Simulation summary

Task: estimate the HSE06 on r2SCAN geometries result for a Ga atom (bonded to 4 O; 3.96 Å from the defect) at an O vacancy (charge +2; the missing O was bonded to 2 In and 2 Zn; nearest metals In at 2.0 Å, In at 2.2 Å, Zn at 2.7 Å, Zn at 3.2 Å and Zn at 3.7 Å) in a-In–Ga–Zn–O with cation ratio In:Ga:Zn = 1:3:2 (remark: such values missed their lab check; a learned potential made the glass).
Answer: ⁷¹Ga quadrupole coupling constant (C_Q) 14.7 MHz

Q: What does r²SCAN give for a Ga atom (bonded to 4 O at 1.79 to 1.89 Å) in amorphous InGaZnO4 (defect-free, quenched sample 7) (remark: such values missed their lab check; a learned potential made the glass)?
A: The ⁷¹Ga quadrupole coupling constant (C_Q) is -17.9 MHz and the EFG asymmetry parameter η is 0.67.

Q: What does LAK on r2SCAN geometries give for a Ga atom (bonded to 4 O and 1 H; to 5 O without the defect; 1.78 Å from the defect) at an O vacancy holding one H (charge -1; as H on metal; the missing O was bonded to 3 Ga; nearest metals Ga at 1.8 Å, Ga at 1.9 Å, Ga at 2.4 Å, Ga at 3.3 Å and Ga at 3.6 Å) in amorphous Ga2O3 (remark: such values missed their lab check; a learned potential made the glass; metals trap two of the electrons, and in HSE06 such forms are almost never as stable as charge +1)?
A: The ⁷¹Ga quadrupole coupling constant (C_Q) is 10.5 MHz.

Task: estimate the LAK on r2SCAN geometries result for a Ga atom (bonded to 5 O; 3.51 Å from the defect) at interstitial H (charge -1; as a hydroxyl; nearest metals Ga at 2.6 Å, In at 2.7 Å, In at 2.8 Å, In at 2.9 Å and Zn at 2.9 Å) in a-In–Ga–Zn–O with cation ratio In:Ga:Zn = 1:4:1 (remark: such values missed their lab check; a learned potential made the glass; metals trap two of the electrons, and in HSE06 such forms are almost never as stable as charge +1; includes a lasting rearrangement of the glass; the sign means little, as η is near 1).
Answer: ⁷¹Ga quadrupole coupling constant (C_Q) -15.2 MHz

Task: estimate the LAK on r2SCAN geometries result for a Ga atom (bonded to 4 O; 3.43 Å from the defect) at an O vacancy (charge 0; the missing O was bonded to 2 In and 1 Zn; nearest metals In at 2.0 Å, Zn at 2.1 Å, In at 2.6 Å, In at 2.7 Å and Ga at 3.4 Å) in a-In–Ga–Zn–O with cation ratio In:Ga:Zn = 3:1:1 (remark: such values missed their lab check; a learned potential made the glass; it may ionize in a larger cell).
Answer: ⁷¹Ga quadrupole coupling constant (C_Q) 24.8 MHz

Task: estimate the r2SCAN with semicore states result for a Ga atom (bonded to 5 O at 1.84 to 2.22 Å) in amorphous Ga-Zn oxide (Ga:Zn = 5:1) (defect-free, quenched sample 1) (remark: such values missed their lab check; a learned potential made the glass).
Answer: ⁷¹Ga quadrupole coupling constant (C_Q) 27.6 MHz

Task: estimate the HSE06 on r2SCAN geometries result for a Ga atom (bonded to 4 O; 3.75 Å from the defect) at an O vacancy holding one H (charge -1; as H on metal; the missing O was bonded to 2 In and 1 Zn; nearest metals In at 2.0 Å, Zn at 2.3 Å, In at 2.5 Å, Ga at 2.8 Å and Ga at 3.4 Å) in a-In–Ga–Zn–O with cation ratio In:Ga:Zn = 3:2:1 (remark: such values missed their lab check; a learned potential made the glass; it may ionize in a larger cell; metals trap two of the electrons, and in HSE06 such forms are almost never as stable as charge +1).
Answer: ⁷¹Ga quadrupole coupling constant (C_Q) 30.3 MHz

Task: estimate the HSE06 on r2SCAN geometries result for a Ga atom (neighbours O at 1.80, 1.82, 1.85 and 1.94 Å; nearest metal Zn at 2.67 Å; 3.08 Å from the defect) at an O vacancy (charge +2; the missing O was bonded to 2 Ga and 1 Zn; nearest metals Zn at 2.6 Å, Ga at 3.0 Å, Zn at 3.1 Å, Ga at 3.1 Å and In at 3.1 Å) in a-In–Ga–Zn–O with cation ratio In:Ga:Zn = 1:1:4 (remark: such values missed their lab check; a learned potential made the glass; includes a lasting rearrangement of the glass).
Answer: ⁷¹Ga quadrupole coupling constant (C_Q) 23.0 MHz and EFG asymmetry parameter η 0.65

Q: What does HSE06 on r2SCAN geometries give for a Ga atom (bonded to 4 O at 1.82 to 1.89 Å) (the higher in coupling of 2 such) in amorphous In-Ga-Zn oxide (In:Ga:Zn = 2:2:1) (defect-free, quenched sample 1) (remark: such values missed their lab check; a learned potential made the glass)?
A: The ⁷¹Ga quadrupole coupling constant (C_Q) is 9.5 MHz.

Task: estimate the r²SCAN result for a Ga atom (bonded to 4 O; 3.29 Å from the defect) at an O vacancy holding one H (charge -1; as H on metal; the missing O was bonded to 2 In and 1 Ga; nearest metals Ga at 1.7 Å, In at 2.3 Å, In at 2.4 Å, Ga at 3.1 Å and In at 3.2 Å) in amorphous In-Ga-O with In:Ga = 1:1 (remark: such values missed their lab check; a learned potential made the glass; metals trap two of the electrons, and in HSE06 such forms are almost never as stable as charge +1).
Answer: ⁷¹Ga quadrupole coupling constant (C_Q) 15.6 MHz and EFG asymmetry parameter η 0.41

Task: estimate the LAK on r2SCAN geometries result for a Ga atom (bonded to 5 O at 1.91 to 2.07 Å) in a-In–Ga–Zn–O with cation ratio In:Ga:Zn = 2:1:1 (defect-free, quenched sample 1) (remark: such values missed their lab check; a learned potential made the glass).
Answer: ⁷¹Ga quadrupole coupling constant (C_Q) 13.4 MHz

Task: estimate the r²SCAN result for a Ga atom (bonded to 4 O and 1 H; to 6 O without the defect; 1.74 Å from the defect) at an O vacancy holding one H (charge -1; as H on metal; the missing O was bonded to 2 In, 1 Ga and 1 Zn; nearest metals Zn at 1.8 Å, In at 1.8 Å, Zn at 2.5 Å, In at 2.7 Å and In at 3.5 Å) in a-In–Ga–Zn–O with cation ratio In:Ga:Zn = 4:1:1 (remark: such values missed their lab check; a learned potential made the glass; it may ionize in a larger cell; metals trap two of the electrons, and in HSE06 such forms are almost never as stable as charge +1).
Answer: ⁷¹Ga quadrupole coupling constant (C_Q) -18.2 MHz and EFG asymmetry parameter η 0.25

Q: What does r2SCAN with semicore states give for a Ga atom (bonded to 5 O at 1.91 to 2.02 Å) in amorphous In-Ga-O with In:Ga = 1:5 (defect-free, quenched sample 2) (remark: such values missed their lab check; a learned potential made the glass)?
A: The ⁷¹Ga quadrupole coupling constant (C_Q) is 16.1 MHz.

Task: estimate the LAK on r2SCAN geometries result for a Ga atom (neighbours O at 1.84, 1.86 and 1.88 Å; H at 1.72 and 1.91 Å; nearest metal In at 3.02 Å; 1.72 Å from the defect) at an O vacancy holding two H (charge 0; as two H on metals; the missing O was bonded to 2 In and 2 Ga; nearest metals Ga at 1.7 Å, Ga at 2.2 Å, In at 2.4 Å, In at 2.4 Å and Zn at 3.6 Å) in amorphous In-Ga-Zn oxide (In:Ga:Zn = 4:2:3) (remark: such values missed their lab check; a learned potential made the glass).
Answer: ⁷¹Ga quadrupole coupling constant (C_Q) 23.6 MHz and EFG asymmetry parameter η 0.52

Task: estimate the HSE06 on r2SCAN geometries result for a Ga atom (bonded to 4 O at 1.82 to 1.98 Å) in amorphous In-Ga-O with In:Ga = 3:1 (defect-free, quenched sample 1) (remark: such values missed their lab check; a learned potential made the glass).
Answer: ⁷¹Ga quadrupole coupling constant (C_Q) 22.1 MHz

Task: estimate the LAK on r2SCAN geometries result for a Ga atom (bonded to 4 O; 2.66 Å from the defect) at interstitial H (charge -1; as H on metal; nearest metals Ga at 1.6 Å, Ga at 2.4 Å, Ga at 2.7 Å, Ga at 2.8 Å and Zn at 3.4 Å) in a-In–Ga–Zn–O with cation ratio In:Ga:Zn = 1:2:1 (remark: such values missed their lab check; a learned potential made the glass; usually not the lowest form at this charge).
Answer: ⁷¹Ga quadrupole coupling constant (C_Q) 12.9 MHz

Q: What does LAK on r2SCAN geometries give for a Ga atom (bonded to 5 O; 3.44 Å from the defect) at interstitial H (charge +1; as a hydroxyl; nearest metals Ga at 2.5 Å, Ga at 2.6 Å, In at 2.7 Å, In at 2.8 Å and In at 2.9 Å) in amorphous In-Ga oxide (In:Ga = 2:1) (remark: such values missed their lab check; a learned potential made the glass)?
A: The ⁷¹Ga quadrupole coupling constant (C_Q) is -19.5 MHz.

Task: estimate the r²SCAN result for a Ga atom (bonded to 4 O; 3.06 Å from the defect) at interstitial H (charge -1; as a hydroxyl; nearest metals Ga at 2.4 Å, Zn at 2.4 Å, Ga at 2.7 Å, Ga at 2.8 Å and Ga at 2.8 Å) in amorphous Ga-Zn-O with Ga:Zn = 1:1 (remark: such values missed their lab check; a learned potential made the glass; metals trap two of the electrons, and in HSE06 such forms are almost never as stable as charge +1; includes a lasting rearrangement of the glass).
Answer: ⁷¹Ga quadrupole coupling constant (C_Q) 15.8 MHz and EFG asymmetry parameter η 0.52

Q: What does r²SCAN give for a Ga atom (bonded to 4 O at 1.82 to 1.90 Å) in a-In–Ga–Zn–O with cation ratio In:Ga:Zn = 2:1:2 (defect-free, quenched sample 3) (remark: such values missed their lab check; a learned potential made the glass)?
A: The ⁷¹Ga quadrupole coupling constant (C_Q) is -11.8 MHz and the EFG asymmetry parameter η is 0.68.

Q: What does r²SCAN give for a Ga atom (bonded to 4 O; 3.90 Å from the defect) at interstitial H (charge -1; as H on metal; nearest metals Zn at 1.7 Å, In at 1.9 Å, Zn at 2.7 Å, Ga at 2.9 Å and Zn at 3.4 Å) in a-In–Ga–Zn–O with cation ratio In:Ga:Zn = 1:1:2 (remark: such values missed their lab check; a learned potential made the glass; usually not the lowest form at this charge; includes a lasting rearrangement of the glass)?
A: The ⁷¹Ga quadrupole coupling constant (C_Q) is 14.7 MHz and the EFG asymmetry parameter η is 0.30.

Task: estimate the LAK on r2SCAN geometries result for a Ga atom (bonded to 5 O; to 4 O without the defect; 2.94 Å from the defect) at interstitial H (charge +1; as a hydroxyl; nearest metals In at 2.6 Å, In at 2.6 Å, In at 2.7 Å, Ga at 2.8 Å and Ga at 2.9 Å) in amorphous In-Ga-Zn oxide (In:Ga:Zn = 3:1:2) (remark: such values missed their lab check; a learned potential made the glass).
Answer: ⁷¹Ga quadrupole coupling constant (C_Q) -6.0 MHz